Within r2SCAN meta-GGA, tetragonal Ni23CuSn4Ge2TeSe3 (No. 99) is found to have a mean surface energy of the equilibrium shape of 0.63 J/m², a share of the equilibrium shape on its main form of face of 73 % and an elongation of the equilibrium shape of 1.
hexagonal Th2Fe2I (No. 194) (face: (0 0 1)) was studied in r2SCAN meta-GGA, where its mean surface energy of the equilibrium shape equals 0.66 J/m², its share of the equilibrium shape on its main form of face equals 57 %, its flatness of the equilibrium shape equals 2.86, its elongation of the equilibrium shape equals 1, its sphericity of the equilibrium shape equals 0.77 and its formation energy of a 5 nm particle equals -0.203 eV per atom.
orthorhombic Fe2CoSn (No. 63) was studied in r2SCAN meta-GGA, where its mean surface energy of the equilibrium shape equals 1.24 J/m², its flatness of the equilibrium shape equals 1.02, its elongation of the equilibrium shape equals 1.33, its sphericity of the equilibrium shape equals 0.91 and its formation energy of a 5 nm particle equals 0.208 eV per atom.
Within r2SCAN meta-GGA, orthorhombic CdV2O5 (No. 63) is found to have a mean surface energy of the equilibrium shape of 0.77 J/m², a share of the equilibrium shape on its main form of face of 45 %, a flatness of the equilibrium shape of 1.07, an elongation of the equilibrium shape of 1.03, a sphericity of the equilibrium shape of 0.90 and a formation energy of a 5 nm particle of -2.204 eV per atom.
monoclinic Rb2ZnBeFeTe4 (No. 15) was studied in r2SCAN+rVV10, where its mean surface energy of the equilibrium shape equals 0.36 J/m², its share of the equilibrium shape on its main form of face equals 34 %, its flatness of the equilibrium shape equals 1.05, its elongation of the equilibrium shape equals 1.05, its sphericity of the equilibrium shape equals 0.92 and its formation energy of a 5 nm particle equals -0.602 eV per atom.
Within r2SCAN meta-GGA, trigonal LiRu9 (No. 164) is found to have a mean surface energy of the equilibrium shape of 1.38 J/m², a share of the equilibrium shape on its main form of face of 67 %, a flatness of the equilibrium shape of 3.81, an elongation of the equilibrium shape of 1, a sphericity of the equilibrium shape of 0.67 and a formation energy of a 5 nm particle of 0.245 eV per atom.
Within r2SCAN+rVV10, tetragonal KBa2Mg2Mn3As5 (No. 129) is found to have a mean surface energy of the equilibrium shape of 0.46 J/m², a share of the equilibrium shape on its main form of face of 65 %, a flatness of the equilibrium shape of 3.99, an elongation of the equilibrium shape of 1, a sphericity of the equilibrium shape of 0.67 and a formation energy of a 5 nm particle of -0.845 eV per atom.
orthorhombic LiGeSi3As4 (No. 55) was studied in r2SCAN+rVV10, where its mean surface energy of the equilibrium shape equals 0.42 J/m², its share of the equilibrium shape on its main form of face equals 51 %, its flatness of the equilibrium shape equals 1.17, its elongation of the equilibrium shape equals 2.66, its sphericity of the equilibrium shape equals 0.78 and its formation energy of a 5 nm particle equals -0.100 eV per atom.
Within r2SCAN meta-GGA, B2O3 (P-6) is found to have a mean surface energy of the equilibrium shape of 0.56 J/m², a share of the equilibrium shape on its main form of face of 71 %, a flatness of the equilibrium shape of 1, an elongation of the equilibrium shape of 2.14, a sphericity of the equilibrium shape of 0.86 and a formation energy of a 5 nm particle of -2.421 eV per atom. In the lab, B2O3 (phase not stated) shows a mean surface energy of 0.096 J/m² (solid).
trigonal Li7V8B18F2 (No. 164) was studied in r2SCAN meta-GGA, where its mean surface energy of the equilibrium shape equals 1.05 J/m², its share of the equilibrium shape on its main form of face equals 69 %, its flatness of the equilibrium shape equals 4.59, its elongation of the equilibrium shape equals 1 and its formation energy of a 5 nm particle equals -0.794 eV per atom.
monoclinic KSc21Te32 (No. 10) was studied in r2SCAN+rVV10, where its mean surface energy of the equilibrium shape equals 0.25 J/m², its share of the equilibrium shape on its main form of face equals 67 %, its flatness of the equilibrium shape equals 4.35, its elongation of the equilibrium shape equals 1.07, its sphericity of the equilibrium shape equals 0.62 and its formation energy of a 5 nm particle equals -1.301 eV per atom.
orthorhombic KBaCu3O6 (No. 63) was studied in r2SCAN+U, where its mean surface energy of the equilibrium shape equals 0.41 J/m², its share of the equilibrium shape on its main form of face equals 71 %, its flatness of the equilibrium shape equals 1.47, its sphericity of the equilibrium shape equals 0.72 and its formation energy of a 5 nm particle equals -1.216 eV per atom.
Na2LiSi2B6 (P-3m1) was studied in r2SCAN meta-GGA, where its mean surface energy of the equilibrium shape equals 0.64 J/m², its share of the equilibrium shape on its main form of face equals 72 %, its flatness of the equilibrium shape equals 4.67, its elongation of the equilibrium shape equals 1, its sphericity of the equilibrium shape equals 0.62 and its formation energy of a 5 nm particle equals -0.043 eV per atom.
monoclinic SrRh3O6 (No. 12) was studied in r2SCAN meta-GGA, where its mean surface energy of the equilibrium shape equals 1.13 J/m², its share of the equilibrium shape on its main form of face equals 39 %, its flatness of the equilibrium shape equals 1.43, its elongation of the equilibrium shape equals 1, its sphericity of the equilibrium shape equals 0.88 and its formation energy of a 5 nm particle equals -1.282 eV per atom.
powellite (CaMoO4) was studied in r2SCAN meta-GGA, where its mean surface energy of the equilibrium shape equals 0.63 J/m², its share of the equilibrium shape on its main form of face equals 45 %, its flatness of the equilibrium shape equals 1.18, its elongation of the equilibrium shape equals 1, its sphericity of the equilibrium shape equals 0.94 and its formation energy of a 5 nm particle equals -2.689 eV per atom.
monoclinic TbLu3Fe4Si8 (No. 6) (face: (1 0 0)) was studied in r2SCAN meta-GGA, where its mean surface energy of the equilibrium shape equals 1.74 J/m², its share of the equilibrium shape on its main form of face equals 22 %, its flatness of the equilibrium shape equals 1.14, its elongation of the equilibrium shape equals 1.09, its sphericity of the equilibrium shape equals 0.94 and its formation energy of a 5 nm particle equals -0.378 eV per atom.